Simulation summary

When HfMoN [P4/nmm] is calculated with DFT (r2SCAN), the a-axis length is 3.180 Å, the lattice parameter c is 7.799 Å, the density is 12.15 g cm⁻³ and the nearest-neighbor distance averaged over all atoms is 2.229 Å.